1. orthorhombic NbTaBa2C2N2 in Pmma: DFT (r2SCAN) E_surf for the lowest-energy termination of the most easily formed face 0.47 J m-2
2. Ba2La5As4S3 in I4/mmm: DFT (r2SCAN) E_surf for the lowest-energy termination of the most easily formed face 0.29 J m-2, work function Φ for the most stable facet and termination 1.70 eV
3. tetragonal Al4W24BaGe2B24 in P-42m: DFT (r2SCAN) E_surf for the lowest-energy termination of the most easily formed face 0.61 J m-2
4. tetragonal ZnLa3Ba2S4 in I4/mmm: DFT (r2SCAN) E_surf for the lowest-energy termination of the most easily formed face 0.31 J m-2, work function Φ for the most stable facet and termination 1.63 eV
5. hexagonal Al3Hf7B20 in P6/mmm, element: Al: DFT (r2SCAN) E_surf for the lowest-energy termination of the most easily formed face 1.23 J m-2, work function Φ for the most stable facet and termination 4.63 eV, exposed Al fraction on the most stable surface (top view) 95 %
6. orthorhombic Cd2Cu6Sc2Ba3O5 in Pmm2: DFT (r2SCAN) E_surf for the lowest-energy termination of the most easily formed face 0.45 J m-2
7. orthorhombic Ga2Zr8CsSi4As2 in Cmmm: DFT (r2SCAN) E_surf for the lowest-energy termination of the most easily formed face 0.23 J m-2, work function Φ for the most stable facet and termination 1.94 eV
8. monoclinic Al8CoFe2 in C2/m: DFT (r2SCAN) E_surf for the lowest-energy termination of the most easily formed face 1.24 J m-2, exposed Al fraction on the most stable surface (top view) 81 %
9. tetragonal OsFeSc4CsTe2 in P4/mmm: DFT (r2SCAN) E_surf for the lowest-energy termination of the most easily formed face 0.24 J m-2, work function Φ for the most stable facet and termination 0.99 eV
10. monoclinic In3Pt6Ca13Ba2 in C2/m: DFT (r2SCAN) E_surf for the lowest-energy termination of the most easily formed face 0.42 J m-2, work function Φ for the most stable facet and termination 1.98 eV
11. hexagonal ThY2KSb2Te2 in P63/mmc: r2SCAN+rVV10 E_surf for the lowest-energy termination of the most easily formed face 0.52 J m-2, work function Φ for the most stable facet and termination 1.19 eV
12. L12 NiPt3 in Pm-3m: DFT (r2SCAN) E_surf for the lowest-energy termination of the most easily formed face 1.45 J m-2, work function Φ for the most stable facet and termination 5.62 eV, exposed Pt fraction on the most stable surface (top view) 100 %